DFT results

With HSE06, we obtain for the (110) surface of ScPtPdIn (space group F-43m) (6.9 Å film) (remark: doubtful: it includes the strain energy of another functional's geometry) a surface energy per unit area of 1.24 J/m^2.

Calculations on the (110) surface of CoPtCu2 (space group P4mm) (5.6 Å film) with HSE06 (remark: doubtful: it includes the strain energy of another functional's geometry) yield a surface energy per unit area of 1.66 J/m^2.